At the HSE06-D3(BJ)//r²SCAN+rVV10 with a ωB97M-V cluster correction level, the reaction Si-H* + SnCl4 → Si-Cl* + SnHCl3 on hydrogen-terminated silicon (110) surface with one H atom on each topmost Si (simulation cell cross-section 1.25 nm²) (remark: not checked against measurements) shows a reaction energy to the adsorbed products, relative to the separated reactants of -0.64 eV, an energy of the separated products relative to the separated reactants of -0.26 eV and an energy required to desorb the gaseous product of 0.38 eV.
At the B2GP-PLYP-D3(BJ)//ωB97X-D3(BJ) level, the gas-phase dissociation SiMe3(CF3) → SiMe3 + CF3 (remark: not checked against measurements) shows a bond dissociation energy at 0 K of 3.93 eV.
At the rev-vdW-DF2 level, cleavage of fluorine from surface-bound SiClF$_{2}$, with SiClF and F both staying adsorbed, on Mo$_{5}$Si$_{3}$(110) terminated by silicon (remark: not checked against measurements) shows a ΔE$_{rxn}$ (species adsorbed separately) of 0.13 eV.
At the r²SCAN on r²SCAN+rVV10 geometries level, a surface O atom (bonded to Hf, and to Mo of the adsorbate; 0.8 Å below the adsorbate-free surface's top heavy atom) beside intact adsorbed MoF6 on amorphous HfO$_{2}$ with a surface OH density of 6.7 nm⁻² (coverage 0.84 × 10¹⁴ cm⁻²) (remark: one small patch, and a learned potential made the glass; partly dissociated, with a bond stretched by over 18%; a bond of the surface opens; less sure, as electrons probably drifted into a level that the hole pulls down) shows a net Bader charge of the core-ionized oxygen atom, core-hole charge included of -0.58 e.